First-principles data

Os1 V1 (Pm$\bar{3}$m) by BLYP -> formation energy -0.27 eV per atom
Re2 V1 (I4/mmm) by BEEF-vdW -> formation energy -0.18 eV per atom
Cu1 Mo1 (Pmma) by DFT (PBEsol) -> formation energy 0.24 eV per atom
Ga1 Hf1 Ir1 Mg1 (F$\bar{4}$3m) by TM -> formation energy -0.56 eV per atom
C1 P2 Zn1 (C2/m) by rVV10 -> formation energy 0.48 eV per atom
aluminum monoxycarbide (R$\bar{3}$m) by DFT (r2SCAN) -> formation energy -1.49 eV per atom
HfNb3N4 (Pmmm) by PET-OMAD-S (machine-learned potential) -> formation energy -1.37 eV per atom
In1 Mg1 Zr2 (Pmmm) by DFT (LDA) -> formation energy -0.21 eV per atom
Cd2 Hg1 S4 Zn1 (P3m1) by DFT (r2SCAN) -> formation energy -0.69 eV per atom
Hg3 Mg2 S1 Te4 (R3m) by MACE-MPA-0 (machine-learned potential) -> formation energy -0.44 eV per atom
Ag1 Ga1 Mg2 Te4 (I$\bar{4}$2m) by DFT (r2SCAN) -> formation energy -0.69 eV per atom
SrGeTe2 (R-3m) by DFT (LDA) -> formation energy -0.84 eV per atom
B1 Cs1 N2 Na2 (I4/mmm) by DFT (PBEsol) -> formation energy -0.55 eV per atom
Cs1 Hg2 Li2 Rb1 Te4 (Cmm2) by hybrid DFT (HSE06) (remark: doubtful: it includes the strain energy of another functional's geometry) -> formation energy -0.85 eV per atom
Fe1 Ni2 S4 (C2/m) by DFT (r2SCAN) (remark: doubtful) -> formation energy -0.47 eV per atom
Al8 As5 P1 Sb2 (R3m) by DFT (LDA) (remark: doubtful: it includes the strain energy of another functional's geometry) -> formation energy -0.40 eV per atom
I2 S1 Sr4 Te1 (P2/m) by PET-OMat-S (machine-learned potential) -> formation energy -1.58 eV per atom
As2 Ba1 Mg2 Sb2 Sr3 (Cm) by DFT (LDA) -> formation energy -1.03 eV per atom
Al3 As1 Ga1 P1 Sb2 (Amm2) by TM -> formation energy -0.18 eV per atom
Al3 Co1 Ru2 (P4/mmm) by DFT (PBEsol) -> formation energy -0.62 eV per atom
Ag1 Cu2 Sr1 (R$\bar{3}$m) by LDA+SOC (remark: doubtful: it includes the strain energy of another functional's geometry) -> formation energy -0.03 eV per atom
Sr3CaS4 (Cmmm) by MS-PBEl -> formation energy -2.21 eV per atom
Mg2Ga2O5 (R3m) by MACE-MPA-0+D3(BJ) (machine-learned potential) -> formation energy -2.39 eV per atom
Au1 Ir1 Zn1 Zr1 (I$\bar{4}$m2) by r²SCAN+D3(BJ) -> formation energy -0.56 eV per atom